Computed values

DFT (PBEsol) run on tetragonal Y2Co2O3S3 (P-4m2, tetragonal) finished: density = 5.019 g/cc, average nearest-neighbor distance = 2.123 Å, a = 3.604 Å, length of lattice vector c = 11.21 Å, mean distance between the cobalt site and the 5 closest atoms = 2.010 Å